Simulation summary

We ran PET-MAD-S 1.6 (machine-learned potential) on antimony (Fm-3m, No. 225) and found that its c11 is 40.06 GPa, its c12 is 62.15 GPa and its c44 is 4.57 GPa. We ran WC on In2GaAlO6 (Cm, No. 8) (remark: doubtful: it includes the strain energy of another functional's geometry) and found that its formation energy per atom is -1.94 eV per atom.